Computed values

compound & space group & case & method & remark & isotropic ¹⁹⁷Au hyperfine coupling a [MHz] & axial ¹⁹⁷Au hyperfine coupling b (A∥ = a + 2b) [MHz] \\
\hline
diamond cubic Si & Fd-3m & Au on Si's site next to interstitial Fe, charge +1, spin 1, about Cs symmetry, nucleus: Au with 4 Si at 2.33 to 2.49 Å and 1 Fe at 2.59 Å, part of the defect, 2.59 Å from the atom with the most spin & PBEsol on HSE06 geometries & transition-metal guests' couplings missed their lab check; another electronic state than HSE06's; may be spin-contaminated; the orbital term is left out, and may be large & 30.9 & -3.28 \\